Computed values

compound & space group & system & theory & DOS at EF [states/(eV atom)] \\
\hline
WC & P-6m2 & randomly placed N atoms on C sites, 2.9 per 100 lattice sites, or 6% of the C sites & r²SCAN on PBEsol geometries & 0.095 \\
cubic RhSi & No. 198 & randomly distributed Si vacancies, 6.2 per 100 lattice sites, or 12% of the Si sites & r²SCAN on PBEsol geometries & 0.47 \\